Computed values

Compound  Symmetry  System  Method  Remark  Result
VMnAl2  P4/mmm  neutral Mn-on-vanadium antisite, 32-atom cell, from the pure elements  r²SCAN+rVV10  doubtful: it includes the strain energy of another functional's geometry  formation enthalpy 0.12 eV
CaLa2P  R-3m  (11-20) surface, 8.0 Å film  r²SCAN+SOC  -  surface formation energy 0.79 J/m^2
Ti6PdAu  Pm-3  Cu-on-Pd substitution, 1 in 4  DFT-LDA  doubtful: it includes the strain energy of another functional's geometry  substitutional energy 1.24 eV
SrMgZnF6  P312  -  DFT (PBEsol)  doubtful  hole conductivity effective mass (directional harmonic mean) 4.968 m0
Pd8Cu(110) surface  I4/mmm  5.8 Å film  DFT (PBEsol)  -  E_vac − EF 5.20 eV
VSn  P6/mmm  (10-10) surface, 12.5 Å film  HISS  doubtful: it includes the strain energy of another functional's geometry  surface formation energy 1.77 J/m^2
TiAu4  C2/m  Ni-on-Ti substitution, 1 in 6  HSE06 hybrid DFT  -  average DOS within approximately ±0.4 eV of the Fermi level 0.332 states/eV per atom
La2PtSn2(010) surface  C2/m  4.6 Å film  r²SCAN+rVV10  -  E_vac − EF 3.01 eV
Cu3PS2Se2  Pmn21  Bi-on-Se substitution (site 1 of 2), 1 in 8  SevenNet-l3i5 (machine-learned potential)  -  substitutional energy 0.71 eV
Mg2TeCl2  R-3m  Sb substituting for Te, 1 in 7  r²SCAN+D3(BJ)  -  substitutional energy 1.90 eV
HfGeO4  I41/a  Ru-on-Hf substitution, 1 in 4  HSEsol  doubtful  calculated largest gap near EF 2.172 eV
Ca4PdAg  P4/mcc  (110) surface, 10.4 Å film  HSE06 hybrid DFT  -  E_vac − EF 2.79 eV